r2SCAN predicts that the Ta2HfC3 (010) surface (Immm) has an electron work function of 3.3 eV.
r2SCAN predicts that the (103) surface of AcHg2O (P4/nmm) has an electron work function of 3.2 eV.
r2SCAN predicts that the Co4Nb4Si7 (310) surface (I4/mmm) (no spin) has an electron work function of 4.6 eV.
r2SCAN+rVV10 gives the (110) surface of TiOF (P4/mmm) an electron work function of 2.8 eV.